First-principles data

* LaIrSi3 (lanthanum iridium silicide) (space group I4mm): DFT-PBE density of electronic states g(E) within roughly 0.4 eV on either side of the Fermi level 0.325 states/eV per atom
* MoPt2-type WPt2, neutral platinum-site vacancy, 27-atom cell: r²SCAN+SOC density of electronic states g(E) within roughly 0.4 eV on either side of the Fermi level 0.520 states/eV per atom
* CsKTaCl6 (cesium potassium tantalum chloride) (space group I-4m2): MS2 (remark: doubtful: the average over energy may be far from the value at the Fermi level itself, and can even change the other way) density of electronic states g(E) within roughly 0.4 eV on either side of the Fermi level 0.549 states/eV per atom
* Sr-Au compound SrAu5 (space group P6/mmm), neutral gold-site vacancy (8-fold site), 36-atom cell: DFT (r2SCAN) density of electronic states g(E) within roughly 0.4 eV on either side of the Fermi level 0.332 states/eV per atom
* Ga3AsSb2 (space group P3m1), neutral arsenic-on-antimony antisite defect (site 1 of 2), under +3% of biaxial strain in the (0001) plane ({111} on the underlying cubic axes), 24-atom cell: rSCAN (remark: doubtful) density of electronic states g(E) within roughly 0.4 eV on either side of the Fermi level 0.036 states/eV per atom
* HfZrCN (space group R3m), molybdenum substitutional on hafnium, 1 in 7: vdW-DF-cx density of electronic states g(E) within roughly 0.4 eV on either side of the Fermi level 0.229 states/eV per atom
* 6R-TaS2 (space group R3m): optB88-vdW density of electronic states g(E) within roughly 0.4 eV on either side of the Fermi level 0.524 states/eV per atom
* Ti-Ta-Nb-Al compound TiTa2NbAl12 (space group Pmmm): DFT-PBEsol density of electronic states g(E) within roughly 0.4 eV on either side of the Fermi level 0.254 states/eV per atom
* Ru-Ir-Ni-Al compound Ru3IrNi2Al6 (space group P4mm), neutral aluminum-on-nickel antisite defect (site 2 of 2), 24-atom cell: SCAN density of electronic states g(E) within roughly 0.4 eV on either side of the Fermi level 0.328 states/eV per atom
* W2MoCrN4 (space group P-3m1), V substituting for Cr, 1 in 4: DFT (r2SCAN) (remark: doubtful) density of electronic states g(E) within roughly 0.4 eV on either side of the Fermi level 0.343 states/eV per atom, spin polarization around the Fermi energy -2.51 %, total magnetic moment per cell 5.468 μB, maximum atom-resolved spin moment 2.185 μB
* InLiO (space group P4/mmm), Hg substituting for In, 1 in 8: DFT-PBE density of electronic states g(E) within roughly 0.4 eV on either side of the Fermi level 0.184 states/eV per atom
* body-centered cubic Li: TPSS density of electronic states g(E) within roughly 0.4 eV on either side of the Fermi level 0.487 states/eV per atom
* Ta2WMoC4 (space group Amm2): revPBE density of electronic states g(E) within roughly 0.4 eV on either side of the Fermi level 0.529 states/eV per atom
* NbMoN2 (space group P-6m2): r²SCAN+SOC density of electronic states g(E) within roughly 0.4 eV on either side of the Fermi level 0.398 states/eV per atom
* Pt-Pb compound PtPb4 (space group Ccce): DFT-PBEsol (remark: doubtful) density of electronic states g(E) within roughly 0.4 eV on either side of the Fermi level 0.498 states/eV per atom
* ZrMoN2 (zirconium molybdenum nitride) (space group P-6m2), hafnium substitutional on zirconium, 25% Hf: LAK density of electronic states g(E) within roughly 0.4 eV on either side of the Fermi level 0.439 states/eV per atom
* epsilon-Au3In, tin substitutional on indium, 25% Sn: DFT (r2SCAN) density of electronic states g(E) within roughly 0.4 eV on either side of the Fermi level 0.307 states/eV per atom
* B20 MnSi (space group P213), Zn substituting for Si, 6.25% Zn: DFT-PBE density of electronic states g(E) within roughly 0.4 eV on either side of the Fermi level 0.722 states/eV per atom, spin polarization around the Fermi energy -20.35 %, total magnetic moment per cell 17.18 μB, maximum atom-resolved spin moment 1.475 μB
* Re7B3 (rhenium boride) (space group P63mc), sulfur substitutional on boron, 8.33% S: RPBE density of electronic states g(E) within roughly 0.4 eV on either side of the Fermi level 0.539 states/eV per atom
* GeSiCSn (space group P3m1): DFT-PBEsol density of electronic states g(E) within roughly 0.4 eV on either side of the Fermi level 0.089 states/eV per atom
* Fe3NiAs8 (iron nickel arsenide) (space group P2/m): DFT-PBE density of electronic states g(E) within roughly 0.4 eV on either side of the Fermi level 0.350 states/eV per atom, spin polarization around the Fermi energy 18.92 %, maximum atom-resolved spin moment 0.537 μB
* NbSSe (space group P-3m1): PBE+D3(BJ) (remark: doubtful) density of electronic states g(E) within roughly 0.4 eV on either side of the Fermi level 0.684 states/eV per atom
* LuNbSe4 (lutetium niobium selenide) (space group P-6m2), molybdenum substitutional on niobium, under -1% of biaxial strain in the (0001) plane, 1 in 4: DFT-PBE (remark: doubtful) density of electronic states g(E) within roughly 0.4 eV on either side of the Fermi level 0.726 states/eV per atom
* ordered Zr0.5Ti0.5N (space group P3m1): DFT-PBEsol density of electronic states g(E) within roughly 0.4 eV on either side of the Fermi level 0.303 states/eV per atom
* FeCo8Se6S2 (space group I4/mmm): DFT-PBEsol density of electronic states g(E) within roughly 0.4 eV on either side of the Fermi level 0.556 states/eV per atom
* BaPbNb2O6 (barium lead niobium oxide) (space group P4/mmm), neutral oxygen-site vacancy (site 2 of 2), 30-atom cell: DFT-PBE density of electronic states g(E) within roughly 0.4 eV on either side of the Fermi level 0.323 states/eV per atom
* ordered HgS0.2Te0.8 (space group R3m), chlorine substitutional on tellurium (site 3 of 4), 25% Cl: DFT-PBE density of electronic states g(E) within roughly 0.4 eV on either side of the Fermi level 0.251 states/eV per atom
* Mn2P2As3Cl3 (space group P31m): rev-vdW-DF2 density of electronic states g(E) within roughly 0.4 eV on either side of the Fermi level 0.235 states/eV per atom, spin polarization around the Fermi energy 9.55 %, maximum atom-resolved spin moment 3.972 μB
* Pt-Al compound Pt2Al3 (space group P-3m1), neutral platinum-site vacancy, 45-atom cell: DFT-PBE density of electronic states g(E) within roughly 0.4 eV on either side of the Fermi level 0.216 states/eV per atom
* ordered WGe0.5Si1.5 (space group Amm2), bismuth substitutional on germanium, 25% Bi: rev-vdW-DF2 density of electronic states g(E) within roughly 0.4 eV on either side of the Fermi level 0.197 states/eV per atom
* CaCuP (calcium copper phosphide) (space group P63/mmc), sulfur substitutional on phosphorus, 1 in 8: DFT (r2SCAN) density of electronic states g(E) within roughly 0.4 eV on either side of the Fermi level 0.295 states/eV per atom
* Li2AuP (lithium gold phosphide) (space group P63/mmc), zinc substitutional on lithium, 1 in 16: WC density of electronic states g(E) within roughly 0.4 eV on either side of the Fermi level 0.126 states/eV per atom